Simulation summary

Task: estimate the r²SCAN+rVV10//rev-vdW-DF2 result for the step HCOOH* + O* → HCOO* + OH* on Ru(0001) with a preadsorbed O coverage of 11.8 nm⁻² (simulation cell of 1.02 nm² in the surface plane) (remark: the same calculation in rev-vdW-DF2 missed its lab check on clean surfaces' barriers).
Answer: barrier height from the separately adsorbed reactants 0.64 eV, reverse barrier referenced to the products adsorbed separately 0.83 eV and transition-state energy relative to that on the clean surface, both referenced to the gas phase 1.49 eV